First-principles data

r2SCAN meta-GGA run on Nb-Ir-Ga compound NbIrGa (P-62m, No. 189) finished: crystallographic density Dx = 12.70 g/cm³, mean nearest-neighbour distance = 2.663 angstrom, a-axis length = 7.433 angstrom, c = 2.911 angstrom, ⟨dNN⟩ (Ga site, 12-fold coordination) = 2.811 angstrom